{"formula": "Nb2V2GeSi", "sg": "P4mm", "xc": "r2SCAN meta-GGA", "plasma frequency [eV]": 3.35, "RMS Fermi velocity [×10⁵ m/s]": 4.04, "ρ·λ [×10⁻¹⁶ Ω m²]": 18.5, "minimum plasma energy ħω_p [eV]": 3.16, "maximum Drude plasma frequency [eV]": 3.71, "ρλ product along the best axis [×10⁻¹⁶ Ω m²]": 15.2}
{"formula": "Co₄Al₅Si", "sg": "C2/m", "xc": "r2SCAN meta-GGA", "plasma frequency [eV]": 4.21, "RMS Fermi velocity [×10⁵ m/s]": 4.04, "ρ·λ [×10⁻¹⁶ Ω m²]": 12.2, "minimum plasma energy ħω_p [eV]": 3.63, "maximum Drude plasma frequency [eV]": 5.04, "ρλ product along the best axis [×10⁻¹⁶ Ω m²]": 8.43}
{"formula": "RhSbTe", "sg": "P2₁/c", "xc": "r2SCAN meta-GGA", "plasma frequency [eV]": 1.31, "RMS Fermi velocity [×10⁵ m/s]": 3.79, "ρ·λ [×10⁻¹⁶ Ω m²]": 113, "minimum plasma energy ħω_p [eV]": 1.24, "maximum Drude plasma frequency [eV]": 1.42, "ρλ product along the best axis [×10⁻¹⁶ Ω m²]": 100}
{"formula": "Sr6Mg2In", "sg": "Fmmm", "xc": "r2SCAN meta-GGA", "plasma frequency [eV]": 2.94, "RMS Fermi velocity [×10⁵ m/s]": 3.99, "ρ·λ [×10⁻¹⁶ Ω m²]": 25.0, "minimum plasma energy ħω_p [eV]": 2.65, "maximum Drude plasma frequency [eV]": 3.12, "ρλ product along the best axis [×10⁻¹⁶ Ω m²]": 22.6}
{"formula": "Ca₈Pt₂Ga", "sg": "C2/m", "xc": "r2SCAN meta-GGA", "plasma frequency [eV]": 2.41, "RMS Fermi velocity [×10⁵ m/s]": 3.36, "ρ·λ [×10⁻¹⁶ Ω m²]": 30.5, "minimum plasma energy ħω_p [eV]": 2.25, "maximum Drude plasma frequency [eV]": 2.64, "ρλ product along the best axis [×10⁻¹⁶ Ω m²]": 26.3}
{"formula": "IrCu3", "sg": "R-3m", "xc": "r2SCAN meta-GGA", "plasma frequency [eV]": 6.61, "RMS Fermi velocity [×10⁵ m/s]": 6.45, "ρ·λ [×10⁻¹⁶ Ω m²]": 8.56, "minimum plasma energy ħω_p [eV]": 5.64, "maximum Drude plasma frequency [eV]": 7.05, "ρλ product along the best axis [×10⁻¹⁶ Ω m²]": 7.80}
{"formula": "NiInZrS₃", "sg": "P2₁/m", "xc": "r2SCAN meta-GGA", "plasma frequency [eV]": 1.47, "RMS Fermi velocity [×10⁵ m/s]": 2.42, "ρ·λ [×10⁻¹⁶ Ω m²]": 56.6, "minimum plasma energy ħω_p [eV]": 0.60, "maximum Drude plasma frequency [eV]": 2.32, "ρλ product along the best axis [×10⁻¹⁶ Ω m²]": 23.4}
{"formula": "Ti₈In₂Sb", "sg": "C2/m", "xc": "r2SCAN meta-GGA", "plasma frequency [eV]": 1.35, "RMS Fermi velocity [×10⁵ m/s]": 1.64, "ρ·λ [×10⁻¹⁶ Ω m²]": 48.0, "minimum plasma energy ħω_p [eV]": 0.95, "maximum Drude plasma frequency [eV]": 1.75, "ρλ product along the best axis [×10⁻¹⁶ Ω m²]": 30.0}
{"formula": "Sr₂Ge₂Si", "sg": "C2/m", "xc": "r2SCAN meta-GGA", "plasma frequency [eV]": 2.23, "RMS Fermi velocity [×10⁵ m/s]": 4.11, "ρ·λ [×10⁻¹⁶ Ω m²]": 45.5, "minimum plasma energy ħω_p [eV]": 1.54, "maximum Drude plasma frequency [eV]": 3.02, "ρλ product along the best axis [×10⁻¹⁶ Ω m²]": 28.8}
{"formula": "YSnOSe₂", "sg": "P4/nmm", "xc": "r²SCAN+rVV10", "plasma frequency [eV]": 4.17, "RMS Fermi velocity [×10⁵ m/s]": 11.1, "ρ·λ [×10⁻¹⁶ Ω m²]": 31.6, "minimum plasma energy ħω_p [eV]": 0.22, "maximum Drude plasma frequency [eV]": 5.10, "ρλ product along the best axis [×10⁻¹⁶ Ω m²]": 21.1}
{"formula": "LaIr₆Ge₄", "sg": "P6̄m2", "xc": "r2SCAN meta-GGA", "plasma frequency [eV]": 2.54, "RMS Fermi velocity [×10⁵ m/s]": 3.43, "ρ·λ [×10⁻¹⁶ Ω m²]": 30.7, "minimum plasma energy ħω_p [eV]": 2.27, "maximum Drude plasma frequency [eV]": 3.02, "ρλ product along the best axis [×10⁻¹⁶ Ω m²]": 24.8}
{"formula": "CoCu₇", "sg": "Fm3̄m", "xc": "r2SCAN meta-GGA", "plasma frequency [eV]": 5.13, "RMS Fermi velocity [×10⁵ m/s]": 5.91, "ρ·λ [×10⁻¹⁶ Ω m²]": 11.8}